First-principles data

Mg2C3 (Pnnm), -1% biaxial strain in the (001) plane
functional: PET-OMat-S (machine-learned potential)
strain energy E_s: 1.510 meV per atom
average of the two in-plane principal stresses (tension taken as positive): -1.883 GPa

hexagonal tungstic oxide (P6/mmm, #191), +1.12% shear strain between [1-100] and [0001]
functional: AM05
strain energy E_s: 0.353 meV per atom
shear stress component: 0.673 GPa

Ba4Bi3LiO12 (Im-3m, #229), +2% uniaxial strain along [111]
functional: r2SCAN meta-GGA
strain energy E_s: 2.529 meV per atom
uniaxial stress σ (positive in tension): 2.837 GPa

scheelite strontium tungstate, +3% uniaxial strain along [110]
functional: optB88-vdW
strain energy E_s: 4.018 meV per atom
uniaxial stress σ (positive in tension): 2.753 GPa

ordered Ta0.5Nb0.5N (Imm2, #44), -1% biaxial strain in the (001) plane
functional: PET-OMAD-S+D3(BJ) (machine-learned potential)
strain energy E_s: 5.120 meV per atom
average of the two in-plane principal stresses (tension taken as positive): -8.169 GPa

GeSc4Se7 (P-3m1), +2.25% uniaxial strain along [11-20], other dimensions held
functional: rev-vdW-DF2
strain energy E_s: 3.343 meV per atom
uniaxial stress σ (positive in tension): 2.032 GPa

KHBr2 (I4/mcm), +1.5% shear strain between [001] and [100]
functional: MACE-MPA-0 (machine-learned potential)
strain energy E_s: 0.093 meV per atom
shear stress component: 0.068 GPa

CsCl-type iron monosilicide, +0.5% biaxial strain in the (111) plane
functional: r2SCAN meta-GGA
strain energy E_s: 0.646 meV per atom
average of the two in-plane principal stresses (tension taken as positive): 1.963 GPa